Simulation summary

| formula | space group | case | expt. | functional | remark | result |
|---|---|---|---|---|---|---|
| hexagonal diamond Si | P63/mmc | (11-20) surface, 3.8 Å film, hydrogen-capped | - | PW91 | doubtful: it includes the strain energy of another functional's geometry | E_surf with the bulk solid and H₂ molecules as reference states 0.032 J m⁻² |
| ordered Cd₀.₅Zn₀.₅Se₀.₅Te₀.₅ (112̄0) | #160 | 8.6 Å thick film | - | PET-OMat-S (machine-learned potential) | - | γ_surf 0.2 J m⁻² |
| ordered Sb₂Se₀.₅Te₂.₅ (010) | #12 | 8.5 Å thick film | - | DFT-HSE06 | - | calculated Eg (direct) 1.201 eV |
| Al₆As₂PSb₃ | #157 | - | - | DFT-PBEsol | - | volume per atom 26 Å^3/atom |
| ilmenite LN (101̄1) | - | 17.3 Å thick film | - | SevenNet-0+D3(BJ) (machine-learned potential) | - | γ_surf 1.0 J m⁻² |
| MgZnGeO₄ | #74 | F substitutional on O (F_O) (next to 1 Ge, 1 Mg and 2 Zn), 1 in every 16 substituted | - | DFT-PBEsol | - | calculated maximum gap around the Fermi energy 1.165 eV; calculated HOMO-LUMO energy gap ΔEHL 0.000 eV |
| ordered NaCl₀.₆I₀.₄ | #12 | - | - | PET-OMat-S (machine-learned potential) | - | Voigt–Reuss–Hill shear modulus 10.51 GPa; VRH-averaged elastic modulus E 26.36 GPa |
| PtPdSi₂ (platinum palladium silicide) | #26 | Cu substitutional on Pt (Cu_Pt), 1 in every 8 substituted | - | DFT-PBEsol | - | lattice parameter a 3.521 Å; lattice parameter b 5.988 Å; c lattice constant 5.547 Å; avg. dopant–NN distance (10 neighbors) 2.616 Å; relative change in volume per atom -0.596 % |
| zinc-blende Si₀.₅Ge₀.₅ | #216 | Al substitutional on Si (Al_Si), 1 in every 16 substituted | Si0.5Ge0.5 (alloy, amorphous): optical gap = 1.45 eV (film, hydrogenated a-Si,Ge:H, about 50 at.% Ge, glow discharge, Tauc plot) | GFN1-xTB (tight binding) | - | calculated maximum gap around the Fermi energy 0.306 eV; calculated HOMO-LUMO energy gap ΔEHL 0.000 eV |
| Mg4TeSSe2 | I-42m | - | - | DFT-PBE | - | reciprocal of the direction-averaged inverse hole effective mass 0.553 m_0; Voigt–Reuss–Hill shear modulus 16.09 GPa; VRH-averaged elastic modulus E 42.85 GPa; excess enthalpy over a mechanical mixture of P4̄m2 Mg₂SSe and P4̄m2 Mg₂TeSe 0.926 meV/atom; Voigt-Reuss-Hill Poisson ratio ν_VRH 0.331; longitudinal sound speed in the polycrystalline material 4.568 km s⁻¹ |
| ordered GaSe₀.₅S₀.₅ | #164 | two-dimensional crystal, 2L | - | WC | - | calculated Eg (direct) 1.720 eV |
| Ba₂Si (dibarium silicide) | #225 | (111) surface, 4.6 Å thick film | - | DFT-r2SCAN | - | average nearest-neighbour interatomic distance 3.507 Å; z_max − z_min of the slab's atomic positions 2.507 Å; smallest interatomic separation 3.507 Å |